Calculated properties

periodic (001) heterostructure of alternating SrTiO3 and BaTiO3 perovskite layers, 2 and 2 cation planes in turn, stress-free, space group Cm, pseudocubic axes a ≤ b, single domain at 0 K and fixed strain / r2SCAN+rVV10 with PBEsol's Born charges and ε∞ (remark: this method missed its lab check; seems to include a switch that may be irreversible; the cell is polar, so this may be a frozen ferroelectric's response; omits the quantum motion that keeps real SrTiO3 non-polar) / dielectric constant κ normal to the layers, averaged over the field range ±1 MV/cm 287 / polarization induced by 1 MV/cm (normal to the layers, in the stiffer sense) 5.12 μC/cm² / energy density stored at 1 MV/cm (normal to the layers, in the stiffer sense) 2.40 J/cm³ / polarization induced by 1 MV/cm (normal to the layers, in the softer sense) 45.57 μC/cm² / energy density stored at 1 MV/cm (normal to the layers, in the softer sense) 4.74 J/cm³
TiO2 (anatase, 8 f.u.) with 4 of the O sites occupied by F and 1 of the Ti sites vacant, most stable ordering identified (P2), optimized at zero stress, undistorted anatase axes labeled so that a ≤ b, single-domain state at 0 K and fixed strain / r2SCAN+rVV10 with PBEsol's Born charges and ε∞ (remark: this method missed its lab check) / dielectric constant along b between fields of ±1 MV/cm 53.8 / induced polarization ΔP_b at 1 MV/cm (E ∥ b, polarity with the weaker response) 4.48 μC/cm² / ESD at 1 MV/cm along b (stiffer bias polarity) 2.19 J/cm³ / field-induced polarization at 1 MV/cm along b in the softer sense 4.88 μC/cm² / ESD at 1 MV/cm along b (softer bias polarity) 2.44 J/cm³
perovskite modification of CaZrO3, (001)-oriented film under +1% biaxial strain, space group P21/m, pseudocubic axes with a ≤ b, single domain, 0 K, constant strain / PBEsol (remark: not checked against measurements) / out-of-plane differential permittivity averaged over fields from −1 to +1 MV/cm 29.7 / out-of-plane ΔP at 1 MV/cm 2.54 μC/cm² / out-of-plane energy storage density at 1 MV/cm 1.27 J/cm³
anatase TiO2 with 2 Ga for Ti and 2 Sb for Ti in 8 formula units, lowest arrangement found, stress-free, space group P2, the ideal anatase cell's axes a ≤ b, single domain at 0 K and fixed strain / PBEsol (remark: the same calculation in r2SCAN+rVV10 missed its lab check) / dielectric constant along b between fields of ±1 MV/cm 21.8 / induced polarization ΔP_b at 1 MV/cm (E ∥ b, polarity with the weaker response) 1.84 μC/cm² / ESD at 1 MV/cm along b (stiffer bias polarity) 0.92 J/cm³ / field-induced polarization at 1 MV/cm along b in the softer sense 1.84 μC/cm² / ESD at 1 MV/cm along b (softer bias polarity) 0.93 J/cm³
layered Ruddlesden-Popper perovskite Sr5Ti4O13, (001) film at +1% biaxial strain, space group Cmc21, the ideal Ruddlesden-Popper cell's axes a ≤ b, single domain at 0 K and fixed strain / LDA (remark: the same calculation in r2SCAN+rVV10 missed its lab check; functionals disagree on how polar it is; the cell is polar, so this may be a frozen ferroelectric's response; its symmetry isn't settled) / out-of-plane differential permittivity averaged over fields from −1 to +1 MV/cm 40.0 / out-of-plane ΔP at 1 MV/cm 3.46 μC/cm² / out-of-plane energy storage density at 1 MV/cm 1.72 J/cm³
(100)-oriented TiO2/SiO2 superlattice in the rutile structure, 2 and 2 cation planes in turn, stress-free, space group Pmn21, the ideal rutile cell's axes, single domain at 0 K and fixed strain / PBEsol (remark: the same calculation in r2SCAN+rVV10 missed its lab check; undoped rutile TiO2 comes out much too soft) / dielectric constant κ normal to the layers, averaged over the field range ±1 MV/cm 22.3 / induced polarization perpendicular to the layers at E = 1 MV/cm 1.89 μC/cm² / out-of-plane ESD at 1 MV/cm 0.95 J/cm³
periodic (111) heterostructure of alternating SrTiO3 and BaZrO3 perovskite layers, 3 and 1 cation planes in turn, stress-free, space group P1, pseudocubic axes a ≤ b ≤ c, single domain at 0 K and fixed strain / LDA (remark: the same calculation in r2SCAN+rVV10 missed its lab check; functionals disagree on how polar it is; the cell is polar, so this may be a frozen ferroelectric's response; omits the quantum motion that keeps real SrTiO3 non-polar) / dielectric constant κ normal to the layers, averaged over the field range ±1 MV/cm 162 / polarization induced by 1 MV/cm (normal to the layers, in the stiffer sense) 12.71 μC/cm² / energy density stored at 1 MV/cm (normal to the layers, in the stiffer sense) 6.17 J/cm³ / polarization induced by 1 MV/cm (normal to the layers, in the softer sense) 15.89 μC/cm² / energy density stored at 1 MV/cm (normal to the layers, in the softer sense) 7.93 J/cm³
Ca-doped SrHfO3 perovskite (4 Ca replacing Sr per 8 f.u.), one quasi-random cell, stress-free, space group Pm, pseudocubic axes a ≤ b ≤ c, single domain at 0 K and fixed strain / LDA (remark: not checked against measurements; the perovskite cell's tilts and polarity may come from its cation order) / large-signal permittivity along a over ±1 MV/cm 34.5 / induced polarization along the a axis at E = 1 MV/cm 2.97 μC/cm² / stored energy density at 1 MV/cm along a 1.48 J/cm³
perovskite modification of SrTiO3, (111) film clamped to the lattice of SrMoO3, space group P1, pseudocubic axes a ≤ b ≤ c, single domain at 0 K and fixed strain / LDA (remark: the same calculation in r2SCAN+rVV10 missed its lab check; functionals give different space groups; seems to include a switch that may be irreversible; the cell is polar, so this may be a frozen ferroelectric's response; omits the quantum motion that keeps real SrTiO3 non-polar) / out-of-plane differential permittivity averaged over fields from −1 to +1 MV/cm 318 / out-of-plane induced polarization at 1 MV/cm (stiffer sense) 23.53 μC/cm² / stored energy density at an out-of-plane field of 1 MV/cm in the stiffer direction 5.75 J/cm³
perovskite SrTiO3 with 1 Zr for Ti in 4 formula units, (001) film clamped to the lattice of SrVO3, space group P4, pseudocubic axes a ≤ b, single domain at 0 K and fixed strain / PBEsol (remark: the same calculation in r2SCAN+rVV10 missed its lab check; for one orientation of the dopants; the cell is polar, so this may be a frozen ferroelectric's response; omits the quantum motion that keeps real SrTiO3 non-polar) / out-of-plane differential permittivity averaged over fields from −1 to +1 MV/cm 43.8 / out-of-plane induced polarization at 1 MV/cm (stiffer sense) 3.53 μC/cm² / stored energy density at an out-of-plane field of 1 MV/cm in the stiffer direction 1.72 J/cm³
Si-substituted rutile TiO2 (1 Si_Ti per 8-f.u. cell), single-domain Cm film, coherent (110) epitaxy on MoO2, ideal rutile axes chosen so that a ≤ b, fixed-strain response at 0 K / LDA (remark: the same calculation in r2SCAN+rVV10 missed its lab check; for one orientation of the dopants; the cell is polar, so this may be a frozen ferroelectric's response; undoped rutile TiO2 comes out much too soft) / out-of-plane differential permittivity averaged over fields from −1 to +1 MV/cm 60.2 / out-of-plane ΔP at 1 MV/cm 5.24 μC/cm² / out-of-plane energy storage density at 1 MV/cm 2.59 J/cm³
TiO2 (anatase, 8 f.u.) with 2 of the Ti sites occupied by Al and 1 of the O sites vacant, lowest arrangement found, (101) film at 0% biaxial strain, space group P-1, the ideal anatase cell's axes, single domain at 0 K and fixed strain / LDA (remark: the same calculation in r2SCAN+rVV10 missed its lab check; the anatase cell is partly reconstructed; for one orientation of the dopants; its symmetry isn't settled) / out-of-plane differential permittivity averaged over fields from −1 to +1 MV/cm 16.2 / out-of-plane ΔP at 1 MV/cm 1.35 μC/cm² / out-of-plane energy storage density at 1 MV/cm 0.68 J/cm³
Zr-substituted rutile TiO2 (3 Zr_Ti per 8-f.u. cell), fixed-strain, single-domain calculation at 0 K on one stress-free quasirandom Cm structure, a ≤ b in the ideal rutile basis / LDA (remark: the same calculation in r2SCAN+rVV10 missed its lab check; the cell is polar, so this may be a frozen ferroelectric's response; undoped rutile TiO2 comes out much too soft) / dielectric constant along c between fields of ±1 MV/cm 88.9 / polarization change ΔP along c under an applied field of 1 MV/cm 7.78 μC/cm² / dielectric energy density at an applied field of 1 MV/cm in the c direction 3.87 J/cm³
(Al, V) co-doped rutile TiO2 with 1 Al and 1 V on Ti sites in 16 formula units, most stable arrangement identified, unstressed, Cm (No. 8), ideal rutile frame with a ≤ b, mechanically clamped monodomain at 0 K / r2SCAN+rVV10 with PBEsol's Born charges and ε∞ (remark: this method missed its lab check; the cell is polar, so this may be a frozen ferroelectric's response; undoped rutile TiO2 comes out much too soft) / dielectric constant along c between fields of ±1 MV/cm 168 / induced polarization at 1 MV/cm in the stiffer direction along the c axis 14.49 μC/cm² / dielectric energy density at 1 MV/cm along the stiffer of the ±c directions 6.82 J/cm³ / field-induced polarisation along c at 1 MV/cm, softer sense 15.07 μC/cm² / U_stored (E = 1 MV/cm, E ∥ c, softer polarity) 6.97 J/cm³
gallium- and tantalum-doped TiO2 anatase (1 Ga and 1 Ta in place of titanium in 8 formula units), energetically most favorable arrangement found, stress-free cell (P-42m), referred to ideal anatase axes with a ≤ b, mechanically clamped single-domain response at 0 K / r2SCAN+rVV10 with PBEsol's Born charges and ε∞ (remark: this method missed its lab check) / dielectric constant along b between fields of ±1 MV/cm 46.6 / b-axis polarisation at 1 MV/cm relative to zero field 4.04 μC/cm² / stored energy density at 1 MV/cm along the b axis 2.01 J/cm³
Hf-doped BaTiO3 perovskite (7 Hf replacing Ti per 8 f.u.), single-domain crystal at 0 K modeled by one zero-stress SQS, strain held fixed, space group P4/m, pseudocubic lattice constants a ≤ b ≤ c / PBEsol (remark: not checked against measurements; its symmetry isn't settled) / dielectric constant along c between fields of ±1 MV/cm 86.5 / polarization change ΔP along c under an applied field of 1 MV/cm 7.57 μC/cm² / dielectric energy density at an applied field of 1 MV/cm in the c direction 2.92 J/cm³